Computed values

crystal  space group  case  measured  method  remark  workfunction [eV]
LaNi2Ge2(100) slab  I4/mmm  6.2 Å thick  -  DFT (PBEsol)  -  3.9
WN(10-10) slab  P6_3mc  5.0 Å thick  WN (phase not stated): work function 5 eV (capacitor top electrode material)  DFT (PBEsol)  doubtful: the cells may differ in a second way, such as a distortion that only some of them made, so their differences needn't come from the stated change  5.0
rock-salt YSb  Fm-3m  (001) surface, 6.1 Å film  -  DFT (PBEsol)  -  4.0
MnP-type PdGe(010) slab  -  3.6 Å thick  -  DFT-LDA  -  5.0
NbS2  -  neutral S monovacancy (V_S) in a sheet, 36-atom supercell  -  DFT (r2SCAN)  -  6.0
LaPd2Ge2(100) slab  I4/mmm  4.3 Å thick  -  DFT (PBEsol)  -  4.1
TlGaSeTe  P-3m1  nanosheet, 3 monolayers  -  PBE+D3(BJ)  doubtful  4.8
Ru3Co(001) slab  C2/m  9.1 Å thick  -  DFT (PBEsol)  -  4.9
CoNiAl2(110) slab  P4/mmm  4.0 Å thick  -  DFT (PBEsol)  -  4.8
CaF2-type CoSi2(111) slab  -  12.3 Å thick  CoSi2 (Fm-3m): work function 4.62 eV (polycrystal)  DFT (r2SCAN)  -  5.2
RhCuAl4(100) slab  I422  12.0 Å thick  -  DFT (PBEsol)  -  4.3
AsP  -  neutral P monovacancy (V_P) (site 2 of 3) in a sheet, 36-atom supercell  -  DFT (PBEsol)  doubtful  4.7
TaVN2  Imm2  (100) surface, 8.5 Å film  -  DFT-LDA  -  4.5
CsCl-type VFe(110) slab  -  4.0 Å thick  -  DFT (PBEsol)  -  4.7
IrCo3  Cmc21  (110) surface, 8.7 Å film  -  DFT (PBE)  -  4.8
orthorhombic NiGe(001) slab  -  11.5 Å thick  -  DFT-LDA  -  4.5
WMoGe2Si2(010) slab  Cmmm  8.1 Å thick  -  DFT (PBE)  -  4.4
V3B4(100) slab  Immm  4.4 Å thick  -  DFT-LDA  -  5.0
TaSe2  -  substitutional As on the Se site (As_Se) in a sheet, 1 out of 24  -  DFT (PBE)  -  5.4
AuCu3(11-20) slab  R-3m  5.4 Å thick  -  DFT (PBE)  doubtful: the k-mesh, or the interpolation on it, may be too coarse  4.3
WSi2  -  thin film exposing the (101) face, with a thickness of about 9 Å  -  DFT (r2SCAN)  -  5.1
Ge4SiC3  P3m1  (11-20) surface, 8.4 Å film  -  DFT (PBEsol)  -  4.6
HfTiN(110) slab  Pmn2_1  8.0 Å thick  -  DFT (PBE)  -  3.1
Co2Ni2Cu  -  (001) film, about 12 Å thick (on the ordered crystal's own axes), with Ru for the outermost Co  -  DFT (PBEsol)  -  5.1